{"compound": "AlIr2O6", "space_group": "P42/mnm, #136", "system": "(210) slab", "method": "DFT (r2SCAN)", "surface energy [J/m²]": 2.09}
{"compound": "NaSbTe2", "space_group": "P-3m1, #164", "system": "(01-11) slab", "method": "r²SCAN+rVV10", "surface energy [J/m²]": 0.40}